DFT results

Compound; Symmetry; Case; Functional; Density of states within about 0.2 eV of the Fermi level [states/eV per atom]
tetragonal PtAg3 (100); I4/mmm, No. 139; 4.0 Å thin film; DFT-PBEsol; 0.437